DFT results

vdW-DF-cx gives Ga2MoS2 [P63/mmc] an energy of formation of -0.46 eV per atom. hybrid DFT (HSE06) predicts that triclinic CaO28Si8SrTa4 [P1, triclinic] has a calculated least direct gap of 5.50 eV.